First-principles data

UCoNi2B2 in Cmmm
functional: r2SCAN
crystal density: 10.98 g/cm3
cohesive energy (E_coh): 5.65 eV/atom
total DOS at the Fermi energy: 0.712 per eV per atom

LaAlSn in P-6m2
functional: r2SCAN
crystal density: 5.88 g/cm3
formation energy ΔE_cp relative to the most competing phases: 12 meV/atom
cohesive energy (E_coh): 4.27 eV/atom
total DOS at the Fermi energy: 0.17 per eV per atom

RaPdTl in P-62m
functional: r2SCAN
crystal density: 10.00 g/cm3
formation energy ΔE_cp relative to the most competing phases: 20 meV/atom
cohesive energy (E_coh): 3.00 eV/atom
total DOS at the Fermi energy: 0.58 per eV per atom

La3Ge2Cl3 in C2/m
functional: r2SCAN+rVV10
crystal density: 5.00 g/cm3
formation energy ΔE_cp relative to the most competing phases: 35 meV/atom
cohesive energy (E_coh): 5.00 eV/atom
total DOS at the Fermi energy: 0.30 per eV per atom

Cs3Na2H5 in I4/mmm
functional: r2SCAN+rVV10
crystal density: 3.14 g/cm3
formation energy ΔE_cp relative to the most competing phases: 4 meV/atom
cohesive energy (E_coh): 1.92 eV/atom

CsRh2Sb2 in I4/mmm
functional: r2SCAN+rVV10
crystal density: 7.07 g/cm3
formation energy ΔE_cp relative to the most competing phases: -51 meV/atom
cohesive energy (E_coh): 4.17 eV/atom
total DOS at the Fermi energy: 0.29 per eV per atom

CaZnOS in P6_3mc
functional: r2SCAN
crystal density: 3.69 g/cm3
formation energy ΔE_cp relative to the most competing phases: 5 meV/atom
cohesive energy (E_coh): 4.43 eV/atom
experiment: density = 3.66 g/cm³ (hexagonal, calculated from lattice parameters)

InAl4Sb5 in Imm2
functional: r2SCAN+rVV10
crystal density: 4.57 g/cm3
formation energy ΔE_cp relative to the most competing phases: 3 meV/atom
cohesive energy (E_coh): 3.39 eV/atom